Simulation summary

| Formula | Symmetry | System | Functional | ⟨dNN⟩ [Å] | Film thickness (nucleus to nucleus) [Å] | Minimum nearest-neighbour distance [Å] |
|---|---|---|---|---|---|---|
| Rh5Zn | P4/mmm | (101) surface, 13.1 Å film | r2SCAN | 2.618 | 12.06 | 2.566 |
| Mg2Pb2SnS5 | R-3m | (11-20) surface, 3.9 Å film | PBEsol | 2.526 | 2.071 | 2.453 |
| LaCu2F6 | C2/m | (010) surface, 4.1 Å film | r2SCAN | 1.997 | 3.026 | 1.920 |
| Cd3S2Se | P63mc | (10-10) surface, 3.6 Å film | HSE06 | 2.483 | 2.581 | 2.459 |